DFT results

With DSH, we obtain for chalcopyrite-type CuPN2 (remark: doubtful: the step to a band edge, which was taken from another method's bands, may not hold here) a calculated energy band gap of 4.08 eV.
Calculations on BaMg2As2O8 (R-3) (at 3 GPa) with DD-r2SCANH yield a calculated energy band gap of 7.65 eV.